We ran r2SCAN+rVV10 on a tetragonal Ni₄P₂Ta(0 0 1) slab (P4₂/mnm) (film 5.2 angstroms in thickness) (remark: doubtful: it includes the strain energy of another functional's geometry) and found that its surface energy per unit area is 2.45 J/m^2.
When a trigonal NO₂Ti₆(112̄0) slab (P3̄1m) (film 10.2 angstroms in thickness) is calculated with PBEsol+U (remark: doubtful: it includes the strain energy of another functional's geometry), the surface energy per unit area is 2.75 J/m^2.
We ran EAM (force field) on the (110) surface of WPd5Cu4 (P4/mmm) (7.9 Å film) and found that its surface energy per unit area is 1.71 J/m^2.
We ran PBEsol on a monoclinic cadmium metastannate(0 1 0) slab (P2₁/m) (film 8.1 angstroms in thickness) and found that its surface energy per unit area is 1.15 J/m^2.